{"compound": "P-3m1 ZrS2(0001) on I4/mmm Ca4Bi2O(001)", "method": "r²SCAN+rVV10 with HSE06 band edges", "valence band offset (film relative to the substrate) [eV]": -2.27, "conduction band offset (film relative to the substrate) [eV]": -1.53}
{"compound": "R-3m TlErS2(0001)/P4mm PbTiO3(100)", "method": "r²SCAN+rVV10 with HSE06 band edges", "remark": "4f levels left out", "valence band offset (film relative to the substrate) [eV]": 1.59, "conduction band offset (film relative to the substrate) [eV]": 0.547}
{"compound": "P-62m CaAgAs(10-10)/P63/mmc Li3P(0001)", "method": "r²SCAN+rVV10 with HSE06 band edges", "valence band offset (film relative to the substrate) [eV]": 0.937}
{"compound": "Fm-3m NaBr(100) on C2/m Y2Si2O7(110)", "method": "r²SCAN+rVV10 with HSE06 band edges", "valence band offset (film relative to the substrate) [eV]": 0.646, "conduction band offset (film relative to the substrate) [eV]": -0.634}
{"compound": "R-3m LiRhO2(0001)/R3m MoS2(0001)", "method": "r²SCAN+rVV10 with HSE06 band edges", "valence band offset (film relative to the substrate) [eV]": -0.0651, "conduction band offset (film relative to the substrate) [eV]": 1.91}
{"compound": "F-43m InAs(110)/Fm-3m PbSe(110), coincidence cell 3", "method": "r²SCAN+rVV10 with HSE06 band edges", "valence band offset (film relative to the substrate) [eV]": 0.0395, "conduction band offset (film relative to the substrate) [eV]": 0.0196}
{"compound": "Pm-3m TlBr(110)/C2/m Ga2O3(100)", "method": "r²SCAN+rVV10 with HSE06 band edges", "valence band offset (film relative to the substrate) [eV]": 1.73, "conduction band offset (film relative to the substrate) [eV]": -0.587}
{"compound": "Fm-3m BaO(100)/P4/nmm BaZrN2(001)", "method": "r²SCAN+rVV10 with HSE06 band edges", "valence band offset (film relative to the substrate) [eV]": -1.05, "conduction band offset (film relative to the substrate) [eV]": 0.197}
{"compound": "R-3c AlF3(01-12) on P-3m1 Ge2As2Te5(0001)", "method": "r²SCAN+rVV10 with HSE06 band edges", "valence band offset (film relative to the substrate) [eV]": -8.67, "conduction band offset (film relative to the substrate) [eV]": 1.63}
{"compound": "I4/mmm Na4OI2(001)/F-43m InSb(100)", "method": "r²SCAN+rVV10 with HSE06 band edges", "valence band offset (film relative to the substrate) [eV]": -1.82, "conduction band offset (film relative to the substrate) [eV]": 1.82}
{"compound": "I4/mmm Sr2TiO4(001)/Fd-3m Ge(100), coincidence cell 3", "method": "r²SCAN+rVV10 with HSE06 band edges", "valence band offset (film relative to the substrate) [eV]": -3.38, "conduction band offset (film relative to the substrate) [eV]": -0.513}
{"compound": "I4/mmm Sr2ZnN2(001)/P4/nmm SnO(001), coincidence cell 2", "method": "r²SCAN+rVV10 with HSE06 band edges", "valence band offset (film relative to the substrate) [eV]": -0.0217, "conduction band offset (film relative to the substrate) [eV]": 1.36}